Simulation summary

At the r²SCAN+rVV10 level, a capacitor at V = 0 (film: wurtzite Al0.67Sc0.33N (0001), both electrodes: IrAl (001) with Ir termination) (8 cation planes thick, ordered alloy with zigzag chains of the rarer cation, CsCl-type IrAl strained to fit the film, abrupt single-domain model, at the interface that the polarization points away from) (remark: not checked against measurements; the electrode is strained by up to 5.7%) shows an areal density of contacts between aluminum in the film and iridium in the electrode of 12.1 per nm², a d_min(Al_film–Ir_electrode) of 2.71 angstrom and a mean contact distance d(Al_film–Ir_electrode) of 2.96 angstrom.